Computed values

[r²SCAN] amorphous InGaZnO4 of low density (5.24 g/cm³), In atom (bonded to 6 O; to 5 O without the defect; 2.72 Å from the defect) at interstitial H (charge +1; as a hydroxyl; nearest metals Zn at 2.4 Å, Zn at 2.4 Å, In at 2.7 Å, In at 2.7 Å and In at 2.7 Å) (remark: not checked against measurements; a learned potential made the glass; without the cell's charged background, about 0.2 eV higher per unit of positive charge; with the core hole its sign may differ): In 1s binding energy shift without final-state effects, relative to the In average in the defect-free film = -0.28 eV, In 1s BE shift (initial state only, same atom, defective minus pristine) = 0.16 eV